Computed values

[r2SCAN+U] trigonal VPoCl6 (space group P-31m, no. 162): largest atomic moment = 2.47 μB, magnetisation = 0.00 T, lead of parallel spins over the best other order = -3 meV per magnetic atom